DFT results

compound	space group	method	remark	result
TaRhRu	No. 194	PBEsol	-	density of states within about 0.2 eV of the Fermi energy 0.504 states/eV per atom; isotropic shear modulus μ (Hill approximation) 91.82 GPa; polycrystalline Young's modulus (Hill) 248.0 GPa; c11 466.8 GPa; c12 238.8 GPa; c13 143.0 GPa
CoCu₂SiSe₄	No. 121	PBEsol	not the ground state	density of states within about 0.2 eV of the Fermi energy 0.504 states/eV per atom; spin polarisation in the vicinity of the Fermi level -50.65 %; largest single-site spin moment (m_max) 1.932 μB